the Σ25 (534)[11-2] symmetric tilt grain boundary in diamond-cubic Si | DFT (PBEsol) (remark: from thin grains and few k-points, so it can be tenths of an eV off) | EHO − E_VBM(bulk): 0.00 eV | lowest empty level referenced to the bulk CBM: 0.21 eV